At the scalar-relativistic r²SCAN level, a single gas-phase pair of neutral F and Ge atoms (lowest electronic state located, positive if the negative end points away from Ge) shows a dipole moment μ at an interatomic distance of 0.15 Å of 1.65 D, a dipole moment μ at an interatomic distance of 0.2 Å of -5.03 D, a dipole moment μ at an interatomic distance of 0.25 Å of -4.26 D, a dipole moment μ at an interatomic distance of 0.3 Å of -1.68 D, a dipole moment μ at an interatomic distance of 0.35 Å of -0.67 D and a dipole moment μ at an interatomic distance of 0.4 Å of 0.39 D.